bare rutile SnO2(110), ligand transfer O* + SO2Cl2 → O-SO2Cl* + Cl*, which hands Cl to a top Sn atom (originally bonded to 5 O), 1.29 nm² cell / RPBE//r2SCAN+rVV10 (remark: not checked against measurements; a higher saddle may lie on the way; sensitive to the slab's thickness; the barrier may be largely the molecule's release from another site) / reaction barrier with respect to the adsorbed reactant 0.96 eV / apparent activation barrier relative to the separated reactants 1.06 eV / reverse barrier 1.99 eV / overall energy barrier (largest energy rise from any state to any later state) 1.06 eV